formula  space group  theory  polycrystalline shear modulus in the Voigt-Reuss-Hill approximation [GPa]  aggregate Young's modulus Y (VRH) [GPa]  isotropic Poisson ratio (VRH)  aggregate compressional wave velocity VP [km s⁻¹]  isotropic aggregate VS [km s⁻¹]  elastic Debye temperature θD [K]
Cd1 Hg1 Se3 Zn1  Cm  PET-OMat-S (machine-learned potential)  18.18  48.23  0.326  3.402  1.727  189.9